Within PBEsol on r²SCAN geometries, an added Ru atom in a-Hf41Si11N48 (starting positions at the largest voids, after relaxation, mean over sites) (remark: the same calculation in r2SCAN missed its lab check; a learned potential made the glass; single hops understate the barrier to diffusion) is found to have a barrier of the easiest single hop of 1.48 eV and a solution energy at the easiest hop's saddle (against bulk Ru) of 1.39 eV. an added Ir atom in a-TaB2 (starting positions at the largest voids, after relaxation, mean over sites) was studied in DFT (r2SCAN) (remark: this method missed its lab check; a learned potential made the glass; other atoms move most in some hops; single hops understate the barrier to diffusion), where its barrier of the easiest single hop equals 1.82 eV and its solution energy at the easiest hop's saddle (against bulk Ir) equals 2.07 eV. Within PBEsol on r²SCAN geometries, an added Mo atom in a-ZrB2 (starting positions at the largest voids, after relaxation, mean over sites) (remark: the same calculation in r2SCAN missed its lab check; a learned potential made the glass; some hops end in hardly any well; single hops understate the barrier to diffusion) is found to have a barrier of the easiest single hop of 2.80 eV and a solution energy at the easiest hop's saddle (against bulk Mo) of 2.98 eV. Within PBEsol on r²SCAN geometries, an extra Mo atom in amorphous Ta36Si14N50 (relaxed from the largest voids, mean over sites) (remark: the same calculation in r2SCAN missed its lab check; a learned potential made the glass; the electronic state varies in some hops; the glass settled further at some sites; single hops understate the barrier to diffusion) is found to have a barrier of the easiest single hop of 1.47 eV and a solution energy at the easiest hop's saddle (against bulk Mo) of 1.74 eV. Within RPBE on r²SCAN geometries, an added Sb atom in a-TaN (starting positions at the largest voids, after relaxation, mean over sites) (remark: the same calculation in r2SCAN missed its lab check; a learned potential made the glass; single hops understate the barrier to diffusion) is found to have a barrier of the easiest single hop of 3.02 eV and a solution energy at the easiest hop's saddle (against bulk Sb) of 4.99 eV. Within RPBE on r²SCAN geometries, an extra Ru atom in amorphous Cu50Zr50 (relaxed from the largest voids, mean over sites) (remark: the same calculation in r2SCAN missed its lab check; a learned potential made the glass; some hops end in hardly any well; single hops understate the barrier to diffusion) is found to have a barrier of the easiest single hop of 0.52 eV. an added Ru atom in a-Ni50Zr50 (starting positions at the largest voids, after relaxation, mean over sites) was studied in PBEsol on r²SCAN geometries (remark: the same calculation in r2SCAN missed its lab check; a learned potential made the glass; other atoms move most in some hops; some hops don't start from their lowest state; single hops understate the barrier to diffusion), where its barrier of the easiest single hop equals 0.87 eV. an added Ta atom in a-Ti42Si8N50 (starting positions at the largest voids, after relaxation, mean over sites) was studied in DFT (r2SCAN) (remark: this method missed its lab check; a learned potential made the glass; single hops understate the barrier to diffusion), where its barrier of the easiest single hop equals 1.91 eV and its solution energy at the easiest hop's saddle (against bulk Ta) equals 1.73 eV. Within DFT (r2SCAN), an added Rh atom in a-TaN (starting positions at the largest voids, after relaxation, mean over sites) (remark: this method missed its lab check; a learned potential made the glass; single hops understate the barrier to diffusion) is found to have a barrier of the easiest single hop of 2.10 eV and a solution energy at the easiest hop's saddle (against bulk Rh) of 2.48 eV. Within DFT (r2SCAN), an added Al atom in a-Pd80Si20 (starting positions at the largest voids, after relaxation, mean over sites) (remark: this method missed its lab check; a learned potential made the glass; other atoms move most in some hops; single hops understate the barrier to diffusion) is found to have a barrier of the easiest single hop of 0.60 eV. an added In atom in a-Ta4N5 (starting positions at the largest voids, after relaxation, mean over sites) was studied in PBEsol on r²SCAN geometries (remark: the same calculation in r2SCAN missed its lab check; a learned potential made the glass; other atoms move most in some hops; the glass settled further at some sites; single hops understate the barrier to diffusion), where its barrier of the easiest single hop equals 1.54 eV and its solution energy at the easiest hop's saddle (against bulk In) equals 3.00 eV. an added Ru atom in a-Ru70Ta30 (starting positions at the largest voids, after relaxation, mean over sites) was studied in PBEsol on r²SCAN geometries (remark: the same calculation in r2SCAN missed its lab check; a learned potential made the glass; other atoms move most in some hops; single hops understate the barrier to diffusion), where its barrier of the easiest single hop equals 1.84 eV. an added Pd atom in a-Ta4N5 (starting positions at the largest voids, after relaxation, mean over sites) was studied in RPBE on r²SCAN geometries (remark: the same calculation in r2SCAN missed its lab check; a learned potential made the glass; other atoms move most in some hops; the glass settled further at some sites; single hops understate the barrier to diffusion), where its barrier of the easiest single hop equals 1.29 eV and its solution energy at the easiest hop's saddle (against bulk Pd) equals 1.97 eV. Within RPBE on r²SCAN geometries, an added W atom in a-Ni60Nb40 (starting positions at the largest voids, after relaxation, mean over sites) (remark: the same calculation in r2SCAN missed its lab check; a learned potential made the glass; other atoms move most in some hops; single hops understate the barrier to diffusion) is found to have a barrier of the easiest single hop of 1.54 eV. Within RPBE on r²SCAN geometries, an added In atom in a-W2N (starting positions at the largest voids, after relaxation, mean over sites) (remark: the same calculation in r2SCAN missed its lab check; a learned potential made the glass; other atoms move most in some hops; the glass settled further at some sites; single hops understate the barrier to diffusion) is found to have a barrier of the easiest single hop of 2.53 eV and a solution energy at the easiest hop's saddle (against bulk In) of 3.93 eV. an extra Cu atom in amorphous W4N (relaxed from the largest voids, mean over sites) was studied in DFT (r2SCAN) (remark: this method missed its lab check; a learned potential made the glass; the glass settled further at some sites; single hops understate the barrier to diffusion), where its barrier of the easiest single hop equals 1.59 eV and its solution energy at the easiest hop's saddle (against bulk Cu) equals 2.80 eV. Within RPBE on r²SCAN geometries, an extra Na atom in amorphous Ta50N32O18 (relaxed from the largest voids, mean over sites) (remark: the same calculation in r2SCAN missed its lab check; a learned potential made the glass; the glass settled further at some sites; a lower path may be missing; single hops understate the barrier to diffusion) is found to have a barrier of the easiest single hop of 2.71 eV and a solution energy at the easiest hop's saddle (against bulk Na) of 2.21 eV. Within RPBE on r²SCAN geometries, an added Rh atom in a-Ru37Ta37N26 (starting positions at the largest voids, after relaxation, mean over sites) (remark: the same calculation in r2SCAN missed its lab check; a learned potential made the glass; some hops end in hardly any well; single hops understate the barrier to diffusion) is found to have a barrier of the easiest single hop of 1.32 eV and a solution energy at the easiest hop's saddle (against bulk Rh) of 2.02 eV. an added Ir atom in a-Ru50Ta50 (starting positions at the largest voids, after relaxation, mean over sites) was studied in DFT (r2SCAN) (remark: this method missed its lab check; a learned potential made the glass; single hops understate the barrier to diffusion), where its barrier of the easiest single hop equals 1.03 eV. Within RPBE on r²SCAN geometries, an added Ge atom in a-TiN (starting positions at the largest voids, after relaxation, mean over sites) (remark: the same calculation in r2SCAN missed its lab check; a learned potential made the glass; other atoms move most in some hops; the glass settled further at some sites; single hops understate the barrier to diffusion) is found to have a barrier of the easiest single hop of 1.03 eV and a solution energy at the easiest hop's saddle (against bulk Ge) of 2.30 eV. Within RPBE on r²SCAN geometries, an extra Ru atom in amorphous Ti35Al15N50 (relaxed from the largest voids, mean over sites) (remark: the same calculation in r2SCAN missed its lab check; a learned potential made the glass; single hops understate the barrier to diffusion) is found to have a barrier of the easiest single hop of 1.26 eV and a solution energy at the easiest hop's saddle (against bulk Ru) of 2.69 eV. Within PBEsol on r²SCAN geometries, an extra Al atom in amorphous Ru70Ta30 (relaxed from the largest voids, mean over sites) (remark: the same calculation in r2SCAN missed its lab check; a learned potential made the glass; single hops understate the barrier to diffusion) is found to have a barrier of the easiest single hop of 1.35 eV. an added Cu atom in a-Ta2N (starting positions at the largest voids, after relaxation, mean over sites) was studied in PBEsol on r²SCAN geometries (remark: the same calculation in r2SCAN missed its lab check; a learned potential made the glass; the glass settled further at some sites; single hops understate the barrier to diffusion), where its barrier of the easiest single hop equals 1.73 eV and its solution energy at the easiest hop's saddle (against bulk Cu) equals 1.53 eV. an added Li atom in a-Ta2N (starting positions at the largest voids, after relaxation, mean over sites) was studied in RPBE on r²SCAN geometries (remark: the same calculation in r2SCAN missed its lab check; a learned potential made the glass; the glass settled further at some sites; other atoms move most in some hops; single hops understate the barrier to diffusion), where its barrier of the easiest single hop equals 1.28 eV and its solution energy at the easiest hop's saddle (against bulk Li) equals 1.12 eV. an extra Al atom in amorphous TaB2 (relaxed from the largest voids, mean over sites) was studied in DFT (r2SCAN) (remark: this method missed its lab check; a learned potential made the glass; other atoms move most in some hops; the glass settled further at some sites; single hops understate the barrier to diffusion), where its barrier of the easiest single hop equals 2.11 eV and its solution energy at the easiest hop's saddle (against bulk Al) equals 2.63 eV. Within DFT (r2SCAN), an extra Pd atom in amorphous TiN (relaxed from the largest voids, mean over sites) (remark: this method missed its lab check; a learned potential made the glass; the glass settled further at some sites; single hops understate the barrier to diffusion) is found to have a barrier of the easiest single hop of 2.14 eV and a solution energy at the easiest hop's saddle (against bulk Pd) of 2.25 eV. an added La atom in a-Ta2N (starting positions at the largest voids, after relaxation, mean over sites) was studied in PBEsol on r²SCAN geometries (remark: the same calculation in r2SCAN missed its lab check; a learned potential made the glass; other atoms move most in some hops; the glass settled further at some sites; single hops understate the barrier to diffusion), where its barrier of the easiest single hop equals 1.97 eV and its solution energy at the easiest hop's saddle (against bulk La) equals 2.70 eV. Within PBEsol on r²SCAN geometries, an added In atom in a-Ta50Si20N30 (starting positions at the largest voids, after relaxation, mean over sites) (remark: the same calculation in r2SCAN missed its lab check; a learned potential made the glass; the glass settled further at some sites; single hops understate the barrier to diffusion) is found to have a barrier of the easiest single hop of 2.16 eV and a solution energy at the easiest hop's saddle (against bulk In) of 3.74 eV. Within RPBE on r²SCAN geometries, an added W atom in a-Ru50Zr50 (starting positions at the largest voids, after relaxation, mean over sites) (remark: the same calculation in r2SCAN missed its lab check; a learned potential made the glass; other atoms move most in some hops; single hops understate the barrier to diffusion) is found to have a barrier of the easiest single hop of 0.93 eV. an added Ir atom in a-Ni50Ta50 (starting positions at the largest voids, after relaxation, mean over sites) was studied in RPBE on r²SCAN geometries (remark: the same calculation in r2SCAN missed its lab check; a learned potential made the glass; single hops understate the barrier to diffusion), where its barrier of the easiest single hop equals 1.50 eV. Within PBEsol on r²SCAN geometries, an extra Ir atom in amorphous Ru72B28 (relaxed from the largest voids, mean over sites) (remark: the same calculation in r2SCAN missed its lab check; a learned potential made the glass; single hops understate the barrier to diffusion) is found to have a barrier of the easiest single hop of 2.02 eV. an extra Ir atom in amorphous Ru50Zr50 (relaxed from the largest voids, mean over sites) was studied in PBEsol on r²SCAN geometries (remark: the same calculation in r2SCAN missed its lab check; a learned potential made the glass; single hops understate the barrier to diffusion), where its barrier of the easiest single hop equals 1.22 eV.